DFT results

| Formula | Symmetry | Case | Functional | Change of the net moment by a vacancy [μB] |
|---|---|---|---|---|
| Ca5MgO6 | C2/m, No. 12 | v_Ca⁰ center | r²SCAN+rVV10 | 1.74 |
| Cd5TeSe4 | Imm2 | neutral Cd vacancy | r²SCAN+rVV10 | 0.00 |